Calculated properties

Calculations on SrIr2P2 (P3_221, no. 154) with r²SCAN yield a ratio of bulk to shear moduli (K/G) of 2.43, a speed of sound (longitudinal) of 4.81 km/s, a transverse acoustic velocity of 2.48 km/s, a Debye-averaged speed of sound of 2.78 km/s, a Debye temperature of 312 K and a κph,min of 0.77 W/m-K. With r²SCAN, we obtain for SrLaIrO6 (P-31c, no. 163) a net spin moment of 0.22 Bohr magnetons per atom.